Simulation summary

BiGaIn3 (P2_1/m) was studied in r2SCAN+rVV10, where its electron occupation of the 5s subshell per indium atom equals 1.3, its DOS-weighted average of E − E_F over occupied In 5s states equals -4.71 eV, its electron occupation of the 5p subshell per indium atom equals 1.7, its electron occupation of the 4s subshell per gallium atom equals 1.2, its DOS-weighted average of E − E_F over occupied Ga 4s states equals -5.78 eV and its electron occupation of the 4p subshell per gallium atom equals 2.0.

Within DFT (r2SCAN), parahopeite (Zn3(PO4)2·4H2O) is found to have an electron occupation of the 2p subshell per oxygen atom of 5.1 and a centroid of the occupied O 2p PDOS (E_VBM = 0) of -3.21 eV.